Computed values

Tl₂PdCl₃Br (Amm2, #38), uniaxial strain ε = -0.8% along [001] by hybrid DFT (HSE06) → calculated band gap 1.97 eV